At the MS0 level, orthorhombic BrCs₂I₅K₄ (Amm2, #38) ([001]–[010] shear strain: +1.8%) shows a theoretical smallest direct gap of 4.585 eV.

At the r2SCAN meta-GGA level, rhombohedral BeHgSe₄Zn₂ (R3m, #160) (uniaxially strained by +1% along [0001]) shows a volume of 23.0 Å³ per atom.

According to GGA-PBEsol, tetragonal ordered In₀.₈Ga₀.₂As (I-4, #82) has a volume of 27.0 Å³ per atom.

According to PET-OMat-S (machine-learned potential), rhombohedral AgInPd₂Sc₄ (R-3m, #166) (biaxial ε∥ = -1%, (11-20) plane) has a volume of 19.6 Å³ per atom.

At the GGA-PBEsol level, rhombohedral AgCo (R-3m, #166) (external pressure of 6 GPa) shows a lattice constant a of 2.643 Å, a lattice constant c of 13.12 Å, a density of 10.46 g/cm³, a mean distance to the nearest neighbour of 2.643 Å, a shortest distance from Co to its first shell of neighbours of 2.643 Å and a longest distance from Co to its first shell of neighbours of 2.667 Å.

According to rev-vdW-DF2, monoclinic F₈HfSn₂ (C2/m, #12) has a formation energy of -3.08 eV per atom.

According to GGA-PBEsol, rhombohedral Mn₂MoNiO₆ (R3, #146) (external pressure of 4 GPa) (remark: doubtful) has a volume of 9.4 Å³ per atom.

At the DFT-LDA level, PdNiF6 (R-3) (spins 90° spiral) shows a largest spin moment on one atom of 1.459 μB and an energy relative to the parallel start of 14.54 meV per Ni atom.

At the MS1 level, tetragonal Ba₂BrInO₃ (P4/nmm, #129) shows a formation energy of -2.36 eV per atom.

At the r2SCAN meta-GGA level, trigonal AsN₅Sc₆ (P31m, #157) (biaxial ε∥ = +1%, (0001) plane) shows an energy relative to the unstrained cell of 1.161 meV/atom and a mean in-plane stress, positive in tension of 1.137 GPa.

According to r2SCAN meta-GGA, Fe6Si (R-3m) (at 7.5 GPa) has a net magnetic moment of 1.95 μB per atom.

According to r2SCAN meta-GGA, monoclinic CuNiO₇V₂ (C2, #5) has a theoretical gap between filled and empty bands at the mesh's k-points, which can be wider than the band gap (0 if under 0.1 eV) of 1.12 eV.

At the DFT-LDA level, triclinic ordered Zr₀.₅Ti₀.₅S₃ (P-1, #2) shows a mean electron effective mass of 0.83 electron masses.

At the PET-OMAD-S (machine-learned potential) level, AuZn3 (Pmm2) (remark: without LO-TO splitting) shows a highest zone-center phonon frequency of 201 cm⁻¹.

According to GGA-PBEsol, tetragonal Li₂MgS₄Si (I-4, #82) (biaxial ε∥ = -2%, (001) plane) has a mean electron effective mass of 0.50 electron masses.

According to DFT-LDA, Hf2CrMn (Fm-3m) (-3% uniaxial strain along [111]) has a net magnetic moment of 0.49 μB per atom.

According to SevenNet-l3i5 (machine-learned potential), rhombohedral CHfSiZr (R3m, #160) has a lowest optical phonon at the zone centre (negative if imaginary) of 125.1 cm⁻¹.

At the DFT-LDA level, orthorhombic InTi₃ (Cmcm, #63) shows a volume of 16.8 Å³ per atom.

At the HSE06 hybrid DFT level, rhombohedral Hg₂Mg₂Te₅Zn (R3m, #160) shows a theoretical band gap of 0.00 eV.

At the GGA-PBEsol level, In5N3As2 (I4/mmm) (at 3 GPa) shows a volume of 16.9 Å³ per atom.

According to SCAN, tetragonal Al₃Co₃NbTa (P4mm, #99) (remark: doubtful: the average over energy may be far from the value at the Fermi level itself, and can even change the other way) has a density of states within about 0.2 eV of the Fermi level of 0.837 states/eV per atom.

At the r2SCAN meta-GGA level, trigonal BeMgMn₄Se₆ (P3m1, #156) shows a net magnetic moment of 1.67 μB per atom.

At the r2SCAN meta-GGA level, orthorhombic Al₂AsGa₃NP₃ (C222₁, #20) (biaxial ε∥ = +1%, (001) plane) shows an energy relative to the unstrained cell of 1.875 meV/atom and a mean in-plane stress, positive in tension of 1.550 GPa.

At the SCAN level, Ca2BiI (P3m1) (remark: doubtful) shows a mean electron effective mass of 0.21 electron masses.